Compound; Space group; System; Functional; Remark; Result
YNi₄As₂(001) surface; P4₂/mnm; 9.3 Å slab; GGA-PBEsol; -; electronic density of states near the Fermi level (within about 0.2 eV) 0.837 states/eV per atom
AuAg3In; R3m; (11-20) surface, 7.4 Å film; DFT-LDA; -; electronic density of states near the Fermi level (within about 0.2 eV) 0.281 states/eV per atom
CaNbB₄(112̄0) surface; P6/mmm; 9.3 Å slab; GGA-PBEsol; -; electronic density of states near the Fermi level (within about 0.2 eV) 0.378 states/eV per atom
YRh₂Ga₂; P4/nmm; -; r2SCAN+SOC; -; electronic density of states near the Fermi level (within about 0.2 eV) 0.482 states/eV per atom
AuAgCu₂(110) surface; Pmmm; 6.6 Å slab; GGA-PBEsol; -; electronic density of states near the Fermi level (within about 0.2 eV) 0.314 states/eV per atom
Zr₅Ti₄Ir₄(110) surface; I4/m; 14.9 Å slab; r2SCAN+SOC; -; electronic density of states near the Fermi level (within about 0.2 eV) 0.927 states/eV per atom
CaRhSb₂; R3m; -; r2SCAN+rVV10; -; "electronic density of states near the Fermi level (within about 0.2 eV) 0.383 states/eV per atom; average Fermi velocity 5.252 10⁵ m/s"
Sc2Pt2Ga; -; (100) film, about 8 Å thick (on the ordered crystal's own axes), with In for the outermost Ga; HSE; -; electronic density of states near the Fermi level (within about 0.2 eV) 0.497 states/eV per atom
Ti₃Rh₂Pd(101) surface; P4/mmm; 11.2 Å slab; HSE12s; -; electronic density of states near the Fermi level (within about 0.2 eV) 0.583 states/eV per atom
La₄GeSb(001) surface; P2₁/m; 8.6 Å slab; GGA-PBEsol; -; electronic density of states near the Fermi level (within about 0.2 eV) 1.439 states/eV per atom
Ti₂CrAg(110) surface; P4/mmm; 8.5 Å slab; r²SCAN; -; electronic density of states near the Fermi level (within about 0.2 eV) 0.939 states/eV per atom
W₃Cr; Fm3̄m; -; r²SCAN; -; "electronic density of states near the Fermi level (within about 0.2 eV) 0.435 states/eV per atom; average Fermi velocity 4.410 10⁵ m/s"
YNi₄Sn₆(001) surface; I4̄2m; 9.3 Å slab; GGA-PBEsol; -; electronic density of states near the Fermi level (within about 0.2 eV) 0.575 states/eV per atom
Sr₃Mg₂; P4/mmm; -; r²SCAN; -; electronic density of states near the Fermi level (within about 0.2 eV) 0.982 states/eV per atom
ordered SrMg₀.₈Zn₀.₂(101) surface; P4/mmm; 4.0 Å slab; BEEF-vdW; -; electronic density of states near the Fermi level (within about 0.2 eV) 1.295 states/eV per atom
HfZrAg(110) surface; I4mm; 4.5 Å slab; r²SCAN; -; electronic density of states near the Fermi level (within about 0.2 eV) 1.417 states/eV per atom
Co₄AgAl₅(110) surface; P4/mmm; 8.0 Å slab; r²SCAN; -; electronic density of states near the Fermi level (within about 0.2 eV) 0.557 states/eV per atom
Ti₄InSnC₂; P6̄m2; -; r2SCAN+SOC; -; electronic density of states near the Fermi level (within about 0.2 eV) 0.364 states/eV per atom
RuCo2Al3; P4/mmm; (110) surface, 6.1 Å film; HSE; doubtful: the cells may be in different spin or electronic states, so their differences needn't come from the stated change; electronic density of states near the Fermi level (within about 0.2 eV) 0.318 states/eV per atom
ZrRh₃Ge₂(101̄0) surface; P6₃/mmc; 7.3 Å slab; vdW-DF3-opt1; -; electronic density of states near the Fermi level (within about 0.2 eV) 0.661 states/eV per atom
MgNi₂Si₂; -; film with its surfaces parallel to the (100) planes, thickness t ≈ 11 Å (ordered-cell indices), In substitution at the outermost Mg sites; r²SCAN; -; electronic density of states near the Fermi level (within about 0.2 eV) 0.413 states/eV per atom
YNi₂B₂C; I4/mmm; -; GGA-PBEsol; -; electronic density of states near the Fermi level (within about 0.2 eV) 0.476 states/eV per atom
SrZnSn₂(110) surface; P2₁/m; 9.8 Å slab; r²SCAN; doubtful: the cells may differ in a second way, such as a distortion that only some of them made, so their differences needn't come from the stated change; electronic density of states near the Fermi level (within about 0.2 eV) 0.334 states/eV per atom
TaAu; -; (101) film, about 12 Å thick ({111} on the underlying cubic axes), with Zr for the outermost Ta; r²SCAN; -; electronic density of states near the Fermi level (within about 0.2 eV) 0.703 states/eV per atom